Calculations on SrGa₂Cl₈ [P2/c] with r2SCAN+rVV10 yield a hole mass (along b) of 2.9 m_e, a hole mass (at 10° from the normal to the ab plane) of 6.7 m_e and a hole mass (at 10° from a) of 11 m_e. With r2SCAN+rVV10, we obtain for KCmTe₂ [R3̄m] a hole mass (in the ab plane) of 0.44 m_e and a hole mass (along c) of 2.6 m_e. With r²SCAN, we obtain for Rb2OsF8 [Imm2] a hole mass (along c) of 7.2 m_e and a hole mass (along a) of 12 m_e. With r2SCAN+U, we obtain for Sr3FeSbO7 [I4mm] a hole mass (in the ab plane) of 0.61 m_e. Calculations on C₁₇H₁₀Br₂O₄S [P1̄] with r2SCAN+rVV10 yield a hole mass (at 18° from [1−1−1]) of 10 m_e and a hole mass (at 9° from [110]) of 32 m_e. With r2SCAN+rVV10, we obtain for NaInNpCl₆ [P3̄1c] a hole mass (in the ab plane) of 1.6 m_e and a hole mass (along c) of 1.0 m_e. With r²SCAN, we obtain for CaInF₅ [Immm] a hole mass (along c) of 1.8 m_e, a hole mass (along b) of 1.9 m_e and a hole mass (along a) of 26 m_e. Calculations on Sr2CdBr6 [P-3] with r2SCAN+rVV10 yield a hole mass (in the ab plane) of 3.7 m_e and a hole mass (along c) of 2.2 m_e. Calculations on CsCrOsO₆ [P312] with r²SCAN yield a hole mass (in the ab plane) of 2.1 m_e. Calculations on C₂₀H₂₆N₄O₆ [P1̄] with r2SCAN+rVV10 yield a hole mass (along a) of 1.6 m_e. Calculations on Pb₂SeBr₂ [R3̄m] with r2SCAN+rVV10 yield a hole mass (in the ab plane) of 0.53 m_e and a hole mass (along c) of 1.0 m_e. Calculations on Y₅As₂O₁₀Br [C2/m] with r²SCAN yield a hole mass (at 2° from a) of 2.4 m_e, a hole mass (at 2° from the normal to the ab plane) of 13 m_e and a hole mass (along b) of 14 m_e.